Calculated properties

In4Se3S (space group P3m1)
functional: PET-OMat-S+D3(BJ) (machine-learned potential)
remark: without LO-TO splitting
highest-frequency Γ mode without LO–TO splitting: 256 1/cm

InAlN2 (space group R3m)
functional: PET-OMat-S (machine-learned potential)
remark: without LO-TO splitting
highest-frequency Γ mode without LO–TO splitting: 703 1/cm